DFT (r2SCAN) predicts that H in an interstitial position in Ca11Fe2N10 (space group Cm) has a binding energy Eb of one inserted H atom of 0.83 eV, an effective volume of one added hydrogen atom of -6.6 Å^3 and a net spin moment change of the simulation cell after inserting one hydrogen atom of 1 μ_B. DFT (LDA) gives A15 Nb3Sn a shear modulus G of 39 GPa and a modulus of elasticity in tension of 109 GPa. As measured, Nb3Sn (Pm-3n) has a Young's modulus of 130 GPa (A15, polycrystal, 300 K, reacted layer, about 1-2 at.% Cu, slightly Sn-poor, vibrating reed). a fit to the RPA's screening (on r2SCAN's bands) predicts that ilmenite ZnSnO3 has a screening parameter of 1.44 Å⁻¹. DFT (r2SCAN) gives Y6CuBi2 (space group P-62m) (spin polarization neglected) a bulk modulus B of 58 GPa. DFT (r2SCAN) gives Sn5Te6 (space group C2/m) a shear modulus G of 16 GPa and a modulus of elasticity in tension of 42 GPa. DFT (r2SCAN) predicts that the (201) surface of RhSbSe (space group P213) has a surface energy of 1.2 J/m^2. r2SCAN+U gives Ba3Hf2O7 (space group I4/mmm) a shear modulus G of 75 GPa and a modulus of elasticity in tension of 189 GPa. r2SCAN+rVV10 gives Ba2In2Bi3 (space group C2/m) a net magnetization of 0.0 μ_B/atom. DFT (r2SCAN) predicts that CaPtCu4 (space group P-6m2) has a bulk modulus B of 120 GPa. r2SCAN+U gives Co5Fe3(PO4)6 (space group P-1) a formation energy per atom of -2.1 eV atom⁻¹. hybrid DFT (HSE06) gives CuAlSeS (space group I2_12_12_1) a calculated min. direct gap of 2.66 eV and a calculated fundamental gap including spin–orbit effects of 2.64 eV. DFT (r2SCAN) gives a (0 0 1)-oriented Cu8As surface (space group Cmcm) a WF of 4.8 eV. r2SCAN+rVV10 gives the (001) surface of AgZnGaSe3 (space group C222) (remark: perhaps lowered by a distortion) a surface energy of 0.5 J/m^2. the study of adsorption in HSE06+D4 (starting from r2SCAN+rVV10's structures) predicts that a (0 1 0)-oriented Cd2ZnTe3 surface (space group Cc) has an O* adsorption energy ΔE_ads (hybrid DFT, HSE06+D4) of 2.04 eV, a S* adsorption energy ΔE_ads (hybrid DFT, HSE06+D4) of 0.54 eV and a ΔE_O* − ΔE_S* at the HSE06-D4 level of 1.497 eV. DFT (r2SCAN) predicts that normal spinel Mg2TiO4 (spin polarization neglected) has a mass per unit volume of 3.62 g/cc and a cohesive energy Ec of 5.95 eV atom⁻¹. Experimentally, Mg2TiO4 (Fd-3m) has a density of 3.52 g/cm³ (293 K). DFT (PBEsol) predicts that hexagonal Mg3BN3 has a mass per unit volume of 2.40 g/cc and an energy above the lowest-energy combination of other phases of 59 meV/atom. When Mg3BN3 (P63/mmc) is measured, the density is 2.39 g/cm³ (hexagonal, Mg3BN3(I), low-pressure phase).